{"compound": "θ-alumina", "space_group": "C2/m", "system": "defect pair of a hafnium dopant on an aluminum site and a fluorine dopant on an oxygen site, charge -1, spin 1/2, on the O site with 3 Al at a mean 1.83 Å and the Al site with 6 O at a mean 1.93 Å, about C1 symmetry, nucleus: Al with 5 O at 1.85 to 2.03 Å, 2.86 Å from the atom with the most spin", "method": "r2SCAN on HSE06 geometries", "²⁷Al quadrupolar coupling constant [MHz]": -4.42, "spin-up minus spin-down electron count in the atom's Voronoi cell [electrons]": 0.159}
{"compound": "wurtzite aluminum nitride", "space_group": "P63mc", "system": "molybdenum dopant on an aluminum site, charge -1, spin 2, about C1 symmetry, nucleus: Al with 4 N at 1.82 to 1.90 Å, 3.19 Å from the atom with the most spin", "method": "DD-PBE0 on HSE06 geometries", "²⁷Al quadrupolar coupling constant [MHz]": -4.82, "spin-up minus spin-down electron count in the atom's Voronoi cell [electrons]": 0.037}